Computed values

monoclinic HfO2 (space group P21/c), C on O's site, on the O site with 3 Hf neighbours at a mean 2.08 Å, net spin 1 μB at charge +3 and 0 μB at charge +2 | HSE06 (remark: it has rearranged away from the named sites; one charge is never the lowest (negative U); the spin is unsure; such energies were too low in their lab check) | vertical emission energy for recombination of a conduction band electron with the defect in charge state +3 1.61 eV | vertical photoionization energy for electron emission from charge state +2 3.92 eV